Relaxed structures from a DFT study of an N vacancy near the interface of Al2SiO5 on GaN(0001)

They can include metastable forms and reference structures, such as a clean host or a free molecule. Learned potentials proposed many of the starting structures, and made any amorphous part.

A periodic cell (Al30Ga75H4N74O76Si15, charge -1), relaxed in r2SCAN:
274
Lattice="11.4785 0 0 -0.4415 11.47 0 0.5053 -0.5656 23.5528" pbc="T T T"
N 3.593 0.979 0.008
N 4.917 6.358 0.034
N 1.011 10.142 0.026
N 0.469 1.673 0.074
N 2.694 3.985 0.095
N 8.055 5.583 0.115
N 10.311 7.86 0.092
N 7.249 8.603 0.057
N 9.389 10.874 0.085
Ga 8.477 0.741 0.502
Ga 5.394 1.524 0.488
Ga 5.882 9.88 0.526
Ga 7.569 3.755 0.569
Ga 4.494 4.56 0.612
Ga 9.869 6.021 0.639
Ga 3.683 7.754 0.636
Ga 2.833 10.607 0.553
Ga 2.246 2.216 0.701
Ga 10.695 3.018 0.673
Ga 1.431 5.327 0.653
Ga 6.652 6.846 0.693
Ga 0.637 8.33 0.698
Ga 8.947 9.078 0.743
Ga -0.316 11.376 0.721
N 8.483 0.679 2.483
N 5.409 1.43 2.467
N 7.597 3.735 2.532
N 5.887 9.89 2.487
N 2.751 10.652 2.515
N 2.283 2.166 2.621
N 10.684 2.954 2.611
N 4.5 4.424 2.561
N 1.391 5.232 2.59
N 9.791 6.029 2.593
N 6.58 6.792 2.643
N 0.691 8.243 2.631
N -0.338 11.334 2.638
N 8.969 9.056 2.658
Ga 4.05 9.223 2.905
Ga 6.718 0.17 3.158
Ga 3.656 0.913 3.188
Ga 8.907 2.455 3.183
Ga 5.835 3.206 3.168
Ga 2.734 3.962 3.204
Ga 11.12 4.751 3.227
Ga 7.982 5.537 3.2
Ga 10.343 7.785 3.241
Ga 7.137 8.565 3.202
Ga 1.04 10.067 3.225
Ga 9.353 10.868 3.223
Ga 0.527 1.665 3.251
Ga 4.681 6.25 3.279
Ga 2.137 6.902 3.313
N 4.06 9.278 5.029
N 6.717 0.15 5.125
N 8.918 2.437 5.143
N 5.835 3.197 5.134
N 3.636 0.898 5.152
N 0.535 1.665 5.202
N 2.739 3.952 5.174
N 11.137 4.728 5.177
N 8.05 5.501 5.158
N 4.966 6.238 5.237
N 10.27 7.806 5.19
N 7.159 8.566 5.16
N 0.989 10.091 5.181
N 9.366 10.867 5.173
N 1.847 7.023 5.267
Ga 5.797 9.821 5.733
Ga 11.579 -0.122 5.824
Ga 8.477 0.658 5.789
Ga 5.394 1.422 5.773
Ga 2.312 2.17 5.811
Ga 10.683 2.947 5.79
Ga 7.594 3.714 5.772
Ga 4.508 4.464 5.801
Ga 1.425 5.232 5.821
Ga 9.819 6.014 5.781
Ga 6.714 6.774 5.782
Ga 3.642 7.533 5.803
Ga 0.555 8.315 5.836
Ga 8.922 9.075 5.787
Ga 2.776 10.561 5.765
N 8.494 0.66 7.745
N 5.38 1.435 7.727
N 10.692 2.95 7.747
N 7.599 3.709 7.732
N 9.831 6.015 7.732
N 6.711 6.776 7.741
N 5.813 9.84 7.714
N 11.565 -0.123 7.798
N 2.302 2.17 7.788
N 4.498 4.473 7.755
N 1.432 5.237 7.772
N 3.644 7.542 7.761
N 0.561 8.338 7.801
N 8.927 9.071 7.75
N 2.752 10.582 7.759
Ga 6.71 0.161 8.328
Ga 8.052 5.511 8.315
Ga 3.639 0.885 8.396
Ga 0.519 1.669 8.393
Ga 8.931 2.446 8.373
Ga 5.822 3.216 8.369
Ga 2.749 3.969 8.404
Ga 11.146 4.732 8.367
Ga 4.944 6.255 8.395
Ga 1.887 7.032 8.387
Ga 10.269 7.804 8.369
Ga 7.147 8.563 8.35
Ga 4.067 9.303 8.422
Ga 9.347 10.841 8.423
Ga 0.995 10.115 8.463
N 8.072 5.527 10.245
N 6.707 0.202 10.258
N 8.944 2.468 10.339
N 5.814 3.239 10.319
N 11.162 4.733 10.323
N 1.894 7.03 10.33
N 10.302 7.795 10.313
N 7.138 8.552 10.297
N 3.636 0.888 10.378
N 0.498 1.67 10.365
N 2.738 3.978 10.376
N 4.935 6.235 10.363
N 4.067 9.278 10.381
N 9.305 10.834 10.413
N 0.979 10.151 10.493
Ga 5.4 1.44 10.935
Ga 2.285 2.177 10.884
Ga 7.596 3.774 10.854
Ga 9.828 6.021 10.859
Ga 6.713 6.761 10.884
Ga 0.582 8.301 10.943
Ga 5.84 9.863 10.89
Ga 8.431 0.692 10.959
Ga 10.694 2.983 10.981
Ga 4.499 4.485 11.043
Ga 1.431 5.277 10.962
Ga 8.901 8.996 11.01
Ga 11.483 -0.086 11.05
Ga 3.639 7.501 11.111
Ga 2.815 10.568 11.116
H 8.986 8.622 12.49
O 6.004 10.34 12.599
O 7.567 3.826 12.705
O 9.789 5.669 12.711
O 6.834 6.406 12.678
O 8.336 1.081 12.831
O 5.447 1.806 12.798
O 2.229 2.08 12.75
O 0.968 8.167 12.761
O 11.081 0.365 12.909
O 11.094 3.148 12.893
O 4.157 4.155 12.919
O 1.186 5.444 12.868
O 3.571 7.07 12.898
O 3.306 10.419 12.886
Al 7.101 2.257 13.41
Al 0.611 1.769 13.516
Al 11.139 4.826 13.49
Al 8.182 5.428 13.504
Al 3.861 2.24 13.603
Al 2.145 6.662 13.786
Al 9.497 0.19 13.885
O 8.133 10.099 14.005
Si 6.446 10.083 14.088
Si 0.55 8.821 14.183
Al 6.345 7.048 14.28
Si 4.271 4.768 14.448
O 1.327 10.209 14.437
Si 2.87 10.792 14.375
O 10.489 8.888 14.461
O 3.46 0.89 14.64
O 8.12 7.041 14.617
O 5.938 8.657 14.627
O 5.554 5.603 14.848
Al 8.831 8.638 14.837
O 8.736 4.49 14.889
O 6.468 -0.265 15.14
O 7.099 2.417 15.08
O 4.079 3.255 15.138
O 2.945 5.521 15.101
O 1.151 7.545 15.088
O 0.786 1.726 15.191
O 11.189 5.252 15.265
O 9.711 0.773 15.462
O 3.551 10.28 15.839
Si 9.757 4.767 16.029
Al 0.092 6.766 16.443
O 8.631 9.252 16.405
Al 5.61 -0.34 16.633
Al 1.069 0.84 16.582
Si 6.672 2.466 16.578
O 5.304 1.545 16.837
Al 3.622 2.427 16.759
O 10.107 3.373 16.839
O 0.766 10.592 16.875
Al 9.491 1.391 17.012
O 1.779 3.525 16.959
Al 2.781 5.07 16.968
O 9.698 6.127 16.956
O 6.599 3.923 17.215
O 2.696 0.993 17.304
O 1.46 6.197 17.425
O 11.157 8.169 17.403
Al 2.66 10.648 17.389
O 7.774 1.64 17.528
Al 0.238 3.262 17.69
O 3.886 6.637 17.685
O 6.712 6.815 17.725
O 6.55 10.167 17.743
O 4.006 3.912 17.751
Si 8.163 9.729 17.819
O 11.321 1.414 17.883
Si 0.39 9.443 17.976
O 9.389 -0.255 18.207
Al 8.431 6.759 18.231
O 2.025 9.073 18.196
O 4.221 10.831 18.197
Si 5.32 6.92 18.518
Al 2.408 7.34 18.462
Al 5.56 4.117 18.598
O 8.457 8.473 18.811
O 11.32 4.152 19.123
Al 5.459 10.083 19.183
O 11.241 10.22 19.209
Al 10.75 0.179 19.26
O 8.828 5.337 19.276
O 4.964 8.333 19.259
Al 7.559 1.794 19.399
O 9.188 2.58 19.413
O 5.377 5.616 19.542
O 6.203 2.864 19.641
Si 9.779 4.121 19.655
O 7.193 0.136 19.968
O 2.059 6.965 20.061
O 10.676 0.932 20.909
O 5.379 10.081 21.008
O 1.718 -0.352 21.299
O 7.685 2.076 21.342
O 1.418 2.591 21.323
O 10.145 3.837 21.28
O 2.347 4.748 21.323
O 9.404 7.299 21.321
O 6.368 7.526 21.325
O 2.922 9.097 21.295
O 8.058 9.844 21.345
O 4.614 2.625 21.413
O 0.231 8.658 21.449
Si 6.237 2.981 21.538
O 6.653 4.535 21.534
O 0.293 6.035 21.492
Si 2.439 6.378 21.515
O 4.056 6.738 21.476
Al 4.61 8.498 21.465
Si 6.793 10.822 21.455
Al 9.447 2.179 21.566
Al 0.476 4.255 21.615
Al 5.647 5.936 21.558
Al 7.944 8.132 21.718
Al 0.826 1.014 21.775
Al 3.059 3.224 21.809
Si 1.518 9.608 21.805
Si 10.889 7.326 21.887
H 4.054 0.428 22.541
H 8.506 5.052 22.649
H 9.896 10.22 22.619
N 7.209 -0.29 23.219
N 9.476 1.96 23.448
N 6.311 2.734 23.426
N 2.352 6.55 23.382
N 4.681 8.881 23.356
N 11.694 4.188 23.537

A periodic cell (Al30Ga75H4N74O76Si15, charge -1), relaxed in r2SCAN:
274
Lattice="11.4785 0 0 -0.4415 11.47 0 0.5053 -0.5656 23.5528" pbc="T T T"
N 3.596 0.897 0.035
N 4.113 9.205 0.03
N 0.999 10.129 0.048
N 0.484 1.652 0.059
N 2.712 3.953 0.089
N 8.129 5.524 0.055
N 10.296 7.839 0.059
N 7.239 8.609 0.051
N 9.386 10.861 0.087
Ga 8.451 0.698 0.52
Ga 5.392 1.471 0.502
Ga 7.595 3.719 0.546
Ga 4.546 4.47 0.539
Ga 9.91 6 0.615
Ga 6.745 6.796 0.581
Ga 5.822 9.785 0.635
Ga 2.822 10.522 0.631
Ga 2.257 2.186 0.698
Ga 10.713 3 0.663
Ga 1.464 5.322 0.663
Ga 3.772 7.351 0.656
Ga 0.608 8.318 0.654
Ga 8.945 9.068 0.732
Ga -0.327 11.373 0.728
N 8.435 0.679 2.497
N 5.396 1.439 2.482
N 7.609 3.739 2.509
N 4.535 4.44 2.51
N 6.739 6.801 2.541
N 0.061 -0.055 2.644
N 2.278 2.244 2.621
N 10.704 3.022 2.606
N 1.497 5.445 2.615
N 9.833 6.051 2.572
N 0.521 8.384 2.579
N 8.912 9.108 2.649
N 5.724 9.82 2.592
N 2.704 10.704 2.568
Ga 4.855 6.335 2.918
Ga 6.664 0.144 3.183
Ga 3.631 0.972 3.203
Ga 8.916 2.473 3.171
Ga 5.848 3.22 3.161
Ga 2.757 4.06 3.178
Ga 11.197 4.834 3.216
Ga 8.046 5.529 3.171
Ga 10.264 7.832 3.23
Ga 7.106 8.585 3.204
Ga 0.972 10.155 3.241
Ga 9.326 10.902 3.232
Ga 0.525 1.73 3.257
Ga 2.039 7.335 3.295
Ga 3.83 9.259 3.299
N 4.9 6.344 5.014
N 6.71 0.208 5.146
N 8.919 2.483 5.132
N 5.828 3.255 5.123
N 2.731 4.021 5.147
N 8.034 5.545 5.133
N 3.618 0.968 5.169
N 0.53 1.72 5.207
N 11.137 4.785 5.165
N 10.255 7.854 5.184
N 7.14 8.615 5.162
N 0.971 10.153 5.2
N 9.35 10.908 5.181
N 1.842 7.091 5.252
N 4.062 9.418 5.262
Ga 4.501 4.566 5.717
Ga 6.662 6.816 5.715
Ga 11.557 -0.064 5.837
Ga 8.471 0.712 5.792
Ga 5.38 1.482 5.782
Ga 2.304 2.248 5.809
Ga 10.68 3.005 5.782
Ga 7.59 3.758 5.758
Ga 1.423 5.303 5.796
Ga 9.805 6.061 5.771
Ga 3.631 7.603 5.802
Ga 0.538 8.373 5.846
Ga 8.907 9.113 5.793
Ga 5.825 9.897 5.809
Ga 2.731 10.666 5.855
N 8.487 0.71 7.748
N 5.371 1.484 7.736
N 10.686 3 7.74
N 7.594 3.753 7.718
N 4.496 4.543 7.697
N 9.82 6.06 7.722
N 6.684 6.814 7.691
N 11.552 -0.072 7.809
N 2.295 2.23 7.787
N 1.425 5.293 7.756
N 3.641 7.582 7.76
N 0.553 8.387 7.806
N 8.919 9.112 7.754
N 5.827 9.894 7.77
N 2.726 10.647 7.821
Ga 5.808 3.277 8.345
Ga 8.035 5.559 8.292
Ga 6.709 0.22 8.352
Ga 3.629 0.951 8.421
Ga 0.513 1.722 8.396
Ga 8.927 2.495 8.371
Ga 2.75 4.032 8.383
Ga 11.142 4.781 8.357
Ga 4.936 6.301 8.398
Ga 1.881 7.08 8.388
Ga 10.261 7.845 8.37
Ga 7.143 8.591 8.356
Ga 4.061 9.351 8.425
Ga 9.335 10.886 8.427
Ga 0.973 10.163 8.493
N 8.063 5.567 10.228
N 6.703 0.247 10.279
N 8.939 2.507 10.338
N 5.803 3.287 10.301
N 11.159 4.771 10.315
N 1.889 7.074 10.33
N 10.297 7.829 10.312
N 7.136 8.58 10.302
N 3.629 0.936 10.395
N 0.494 1.71 10.367
N 2.737 4.024 10.362
N 4.932 6.276 10.364
N 4.061 9.318 10.386
N 9.299 10.873 10.413
N 0.968 10.188 10.514
Ga 7.587 3.813 10.841
Ga 5.395 1.489 10.932
Ga 2.278 2.227 10.891
Ga 9.82 6.055 10.851
Ga 6.709 6.794 10.892
Ga 5.837 9.899 10.894
Ga 8.432 0.73 10.968
Ga 10.689 3.022 10.979
Ga 4.493 4.526 11.045
Ga 1.428 5.319 10.955
Ga 0.574 8.336 10.956
Ga 8.898 9.032 11.012
Ga 11.474 -0.048 11.059
Ga 3.633 7.542 11.116
Ga 2.81 10.609 11.123
H 9.004 8.674 12.493
O 6.016 10.343 12.61
O 7.564 3.847 12.694
O 9.79 5.689 12.702
O 6.84 6.423 12.682
O 8.344 1.098 12.841
O 5.449 1.829 12.795
O 2.227 2.106 12.758
O 0.958 8.182 12.77
O 11.077 0.385 12.916
O 11.095 3.168 12.893
O 4.16 4.174 12.917
O 1.188 5.463 12.864
O 3.568 7.093 12.898
O 3.31 10.447 12.891
Al 7.104 2.277 13.402
Al 0.609 1.787 13.521
Al 11.14 4.846 13.484
Al 8.189 5.442 13.503
Al 3.863 2.247 13.606
Al 2.153 6.666 13.796
Al 9.496 0.197 13.901
O 8.134 10.104 14.028
Si 6.446 10.085 14.103
Si 0.552 8.828 14.197
Al 6.354 7.053 14.291
O 1.331 10.219 14.441
Si 2.875 10.802 14.386
Si 4.28 4.77 14.451
O 10.493 8.899 14.483
O 8.13 7.049 14.625
O 5.937 8.657 14.638
O 3.459 0.902 14.653
O 5.565 5.604 14.849
O 8.751 4.484 14.872
Al 8.836 8.648 14.864
O 7.095 2.407 15.072
O 4.09 3.258 15.138
O 2.955 5.522 15.104
O 1.155 7.547 15.098
O 6.461 -0.277 15.164
O 0.786 1.711 15.195
O 11.201 5.242 15.263
O 9.726 0.754 15.486
O 3.548 10.271 15.846
Si 9.768 4.748 16.021
O 8.648 9.262 16.433
Al 0.108 6.74 16.453
Al 1.05 0.778 16.563
Si 6.656 2.417 16.567
Al 5.617 -0.383 16.667
Al 3.6 2.391 16.745
O 5.284 1.509 16.832
O 10.118 3.345 16.817
O 1.798 3.502 16.939
O 0.762 10.536 16.876
Al 9.49 1.401 17.025
Al 2.802 5.043 16.978
O 9.707 6.097 16.957
O 6.61 3.868 17.218
O 2.672 0.956 17.299
O 1.475 6.17 17.435
O 11.155 8.124 17.431
Al 2.656 10.618 17.401
O 7.75 1.558 17.495
Al 0.256 3.217 17.665
O 3.897 6.57 17.696
O 6.736 6.755 17.702
O 4.012 3.859 17.765
Si 8.143 9.7 17.848
O 6.529 10.123 17.761
O 11.318 1.369 17.868
Si 0.393 9.399 17.993
Al 8.447 6.712 18.241
O 2.029 9.033 18.215
O 4.206 10.79 18.226
O 9.345 -0.281 18.279
Si 5.348 6.872 18.496
Al 2.43 7.303 18.483
Al 5.573 4.032 18.601
O 8.438 8.429 18.821
O 11.326 4.074 19.112
O 4.984 8.28 19.216
Al 5.435 10.032 19.234
O 11.245 10.191 19.215
Al 10.752 0.148 19.258
O 9.184 2.501 19.338
O 8.854 5.278 19.269
Al 7.565 1.661 19.366
O 5.428 5.555 19.526
O 6.218 2.744 19.617
Si 9.779 4.036 19.635
O 7.026 0.038 19.971
O 2.069 6.933 20.085
O 10.712 0.878 20.913
O 5.35 9.958 21.118
O 1.783 -0.402 21.298
O 7.723 1.913 21.304
O 1.446 2.551 21.304
O 10.146 3.727 21.258
O 2.323 4.727 21.323
O 9.382 7.34 21.295
O 6.385 7.481 21.327
O 8.05 9.874 21.339
O 4.643 2.687 21.399
O 6.827 4.428 21.404
Al 5.762 5.822 21.448
O 11.648 5.964 21.431
O 0.259 8.616 21.448
O 2.953 8.984 21.407
Si 6.297 2.91 21.482
Si 2.51 6.347 21.517
O 4.122 6.632 21.468
Si 6.738 10.779 21.498
Al 9.472 2.084 21.584
Al 0.471 4.223 21.595
Al 4.633 8.381 21.631
Al 7.934 8.16 21.708
Al 0.872 0.969 21.758
Al 3.065 3.213 21.799
Si 10.868 7.295 21.849
Si 1.54 9.56 21.832
H 4.041 0.326 22.568
H 8.6 4.959 22.586
H 9.893 10.222 22.621
N 7.17 -0.378 23.275
N 6.359 2.647 23.377
N 5.586 5.618 23.386
N 2.352 6.515 23.361
N 9.489 1.904 23.459
N 11.732 4.161 23.534

A periodic cell (Al30Ga75H4N74O76Si15, net moment 1 μB), relaxed in r2SCAN:
274
Lattice="11.4785 0 0 -0.4415 11.47 0 0.5053 -0.5656 23.5528" pbc="T T T"
N 4.942 6.29 0.003
N 10.26 7.833 0.046
N 7.226 8.606 0.042
N 0.991 10.129 0.042
N 3.582 0.898 0.052
N 0.463 1.657 0.064
N 2.687 3.959 0.074
N 8.05 5.551 0.078
N 9.377 10.867 0.079
Ga 8.45 0.715 0.51
Ga 5.374 1.492 0.513
Ga 3.523 7.481 0.484
Ga 10.677 2.997 0.647
Ga 7.556 3.731 0.557
Ga 4.491 4.525 0.603
Ga 1.392 5.279 0.611
Ga 9.861 5.994 0.6
Ga 6.678 6.833 0.631
Ga 0.561 8.325 0.637
Ga 5.834 9.819 0.578
Ga 2.812 10.526 0.626
Ga 2.243 2.184 0.689
Ga 8.929 9.074 0.719
Ga -0.332 11.373 0.723
N 8.485 0.691 2.488
N 5.4 1.468 2.493
N 7.598 3.746 2.522
N 5.88 9.899 2.534
N 2.316 2.177 2.615
N 10.698 2.978 2.593
N 4.509 4.582 2.575
N 1.426 5.275 2.562
N 9.829 6.036 2.561
N 6.737 6.828 2.583
N 0.578 8.327 2.569
N 8.972 9.1 2.635
N 2.812 10.544 2.586
N -0.32 11.373 2.639
Ga 1.994 7.072 3.088
Ga 6.726 0.206 3.179
Ga 3.664 0.894 3.206
Ga 0.543 1.701 3.249
Ga 8.917 2.473 3.177
Ga 5.826 3.268 3.173
Ga 2.761 4 3.192
Ga 11.147 4.77 3.213
Ga 8.049 5.53 3.184
Ga 4.936 6.423 3.214
Ga 10.296 7.806 3.227
Ga 7.183 8.607 3.212
Ga 4.163 9.239 3.24
Ga 1.029 10.099 3.238
Ga 9.37 10.898 3.227
N 6.737 0.192 5.14
N 8.938 2.473 5.135
N 5.844 3.239 5.129
N 2.759 3.991 5.15
N 8.062 5.533 5.143
N 1.919 7.074 5.098
N 3.644 0.935 5.162
N 0.552 1.699 5.196
N 11.16 4.767 5.157
N 4.967 6.297 5.169
N 10.291 7.83 5.173
N 7.18 8.603 5.165
N 4.096 9.369 5.199
N 1.007 10.125 5.184
N 9.382 10.896 5.172
Ga 11.591 -0.088 5.83
Ga 8.501 0.698 5.797
Ga 5.405 1.462 5.783
Ga 2.324 2.216 5.811
Ga 10.704 2.985 5.787
Ga 7.61 3.745 5.769
Ga 4.522 4.515 5.777
Ga 1.457 5.294 5.763
Ga 9.834 6.041 5.776
Ga 6.731 6.811 5.781
Ga 3.66 7.577 5.812
Ga 0.593 8.334 5.796
Ga 8.951 9.103 5.798
Ga 5.859 9.878 5.81
Ga 2.768 10.628 5.833
N 8.513 0.695 7.747
N 5.395 1.468 7.732
N 10.712 2.983 7.738
N 7.613 3.74 7.724
N 4.515 4.517 7.73
N 1.452 5.289 7.722
N 9.844 6.043 7.719
N 6.721 6.807 7.731
N 11.581 -0.092 7.796
N 2.318 2.211 7.782
N 3.656 7.57 7.755
N 0.589 8.357 7.762
N 8.949 9.099 7.752
N 5.848 9.877 7.761
N 2.76 10.623 7.798
Ga 11.171 4.768 8.35
Ga 8.066 5.54 8.313
Ga 6.732 0.207 8.353
Ga 3.653 0.93 8.416
Ga 0.536 1.701 8.394
Ga 8.95 2.482 8.375
Ga 5.833 3.255 8.366
Ga 2.762 4.015 8.388
Ga 4.958 6.287 8.405
Ga 1.903 7.063 8.395
Ga 10.295 7.828 8.357
Ga 7.175 8.587 8.374
Ga 4.085 9.335 8.433
Ga 9.364 10.873 8.428
Ga 1.003 10.138 8.47
N 8.085 5.554 10.24
N 6.724 0.235 10.275
N 8.96 2.497 10.338
N 5.824 3.272 10.314
N 11.181 4.762 10.305
N 1.907 7.06 10.329
N 10.321 7.818 10.297
N 7.159 8.576 10.316
N 3.649 0.921 10.388
N 0.513 1.697 10.361
N 2.75 4.013 10.361
N 4.949 6.266 10.365
N 4.084 9.305 10.387
N 9.32 10.863 10.409
N 0.989 10.174 10.49
Ga 5.414 1.473 10.941
Ga 2.297 2.212 10.886
Ga 7.608 3.8 10.854
Ga 9.843 6.045 10.853
Ga 6.728 6.784 10.895
Ga 0.592 8.327 10.949
Ga 5.857 9.892 10.906
Ga 8.452 0.721 10.968
Ga 10.71 3.013 10.976
Ga 4.51 4.514 11.047
Ga 1.443 5.306 10.964
Ga 8.927 9.023 11.012
Ga 11.497 -0.06 11.052
Ga 3.651 7.53 11.119
Ga 2.826 10.596 11.118
H 9.055 8.663 12.492
O 6.008 10.367 12.616
O 2.239 2.098 12.75
O 7.578 3.837 12.703
O 9.797 5.682 12.703
O 6.841 6.409 12.682
O 8.356 1.094 12.839
O 5.46 1.824 12.802
O 0.958 8.187 12.763
O 11.092 0.378 12.909
O 11.106 3.165 12.885
O 4.165 4.169 12.918
O 1.19 5.461 12.866
O 3.573 7.084 12.899
O 3.304 10.435 12.889
Al 7.116 2.269 13.411
Al 0.62 1.786 13.514
Al 11.143 4.839 13.491
Al 8.195 5.436 13.507
Al 3.87 2.245 13.604
Al 2.155 6.667 13.795
Al 9.51 0.19 13.892
O 8.141 10.1 14.013
Si 6.453 10.089 14.101
Si 0.552 8.831 14.191
Al 6.352 7.049 14.285
O 1.33 10.219 14.446
Si 2.872 10.802 14.381
Si 4.277 4.771 14.451
O 10.495 8.891 14.495
O 3.466 0.9 14.648
O 8.129 7.042 14.621
O 5.942 8.657 14.623
O 8.75 4.483 14.883
O 5.559 5.607 14.854
Al 8.833 8.641 14.855
O 7.106 2.408 15.083
O 4.085 3.257 15.139
O 2.946 5.516 15.103
O 1.16 7.552 15.088
O 6.479 -0.276 15.172
O 0.788 1.737 15.189
O 11.188 5.257 15.267
O 9.728 0.758 15.477
O 3.549 10.282 15.847
Si 9.758 4.762 16.036
Al 0.09 6.765 16.43
O 8.609 9.244 16.425
Al 1.051 0.838 16.577
Si 6.665 2.443 16.576
Al 5.607 -0.371 16.656
Al 3.627 2.403 16.746
O 5.297 1.526 16.841
O 10.099 3.382 16.873
O 0.747 10.591 16.879
Al 9.478 1.362 17.026
O 1.751 3.523 16.981
Al 2.766 5.047 16.964
O 9.689 6.12 16.963
O 6.601 3.896 17.224
O 2.679 0.989 17.302
O 1.453 6.189 17.413
O 11.148 8.159 17.401
Al 2.646 10.65 17.392
O 7.757 1.601 17.527
Al 11.701 3.249 17.725
O 3.998 3.893 17.745
O 3.885 6.622 17.684
O 6.701 6.789 17.733
Si 8.13 9.704 17.84
O 6.517 10.132 17.771
O 11.297 1.395 17.891
Si 0.378 9.434 17.973
O 9.35 -0.276 18.244
Al 8.422 6.736 18.231
O 2.015 9.069 18.189
O 4.198 10.815 18.221
Al 2.404 7.339 18.428
Si 5.31 6.908 18.519
Al 5.551 4.087 18.593
O 8.431 8.446 18.829
O 11.302 4.086 19.201
Al 5.424 10.071 19.23
O 11.228 10.197 19.214
Al 10.735 0.152 19.262
O 8.802 5.299 19.27
O 4.953 8.308 19.283
Al 7.515 1.722 19.388
O 9.143 2.527 19.435
O 5.37 5.592 19.549
O 6.184 2.824 19.643
Si 9.728 4.073 19.669
O 7.058 0.077 19.975
O 2.049 6.965 20.026
O 10.661 0.892 20.917
O 5.332 10.014 21.104
O 1.729 -0.385 21.301
O 7.642 1.97 21.35
O 1.398 2.547 21.298
O 10.074 3.797 21.298
O 2.31 4.703 21.258
O 9.365 7.306 21.285
O 8.022 9.856 21.343
O 4.59 2.574 21.416
O 0.232 5.999 21.419
O 6.332 7.492 21.353
O 2.923 9.039 21.362
Si 6.213 2.921 21.526
Al 0.431 4.212 21.529
O 6.654 4.471 21.521
Al 5.645 5.873 21.492
Si 2.386 6.33 21.455
O 4.025 6.664 21.505
Al 4.592 8.422 21.532
O 0.229 8.629 21.452
Si 6.735 10.799 21.492
Al 9.413 2.125 21.557
Al 7.912 8.139 21.695
Al 0.816 0.976 21.764
Al 3.032 3.188 21.78
Si 10.853 7.299 21.84
Si 1.512 9.581 21.818
H 4.04 0.32 22.584
H 8.518 4.996 22.611
H 9.888 10.228 22.613
N 7.162 -0.351 23.266
N 2.226 6.499 23.287
N 9.449 1.923 23.445
N 6.293 2.69 23.433
N 11.67 4.155 23.488
N 4.607 8.694 23.53
